First-principles data

Formula, Space group, Functional, θ_D from elastic constants [K]
CGeSi3, No. 12, MACE-MPA-0 (machine-learned potential), 449.6